Calculated properties

DFT-PBEsol predicts that A7 Sb (0001) (film thickness 7.4 Å) has a mean distance to the nearest neighbour of 2.912 Å, a distance between the film's outermost nuclei of 5.213 Å and a shortest distance between two atoms of 2.912 Å. DFT-PBE gives AuPdSn₂ (112̄0) (#164) (film thickness 4.2 Å) a mean distance to the nearest neighbour of 2.728 Å, a distance between the film's outermost nuclei of 2.958 Å and a shortest distance between two atoms of 2.707 Å. DFT-PBE predicts that SiCO₄ (010) (#9) (film thickness 7.8 Å) has a mean distance to the nearest neighbour of 1.408 Å, a distance between the film's outermost nuclei of 7.165 Å and a shortest distance between two atoms of 1.188 Å. DFT-PBEsol gives a two-dimensional crystal of ordered Al₀.₇₅Ga₀.₂₅Te₀.₅Se₀.₂₅S₀.₂₅ a mean distance to the nearest neighbour of 2.455 Å, a height between the outermost atoms of 5.176 Å, a lattice constant a of 7.713 Å, a lattice constant b of 13.30 Å, a mean distance from Ga to its 4 nearest neighbours of 2.564 Å and a mean distance from Al to its 4 nearest neighbours of 2.521 Å.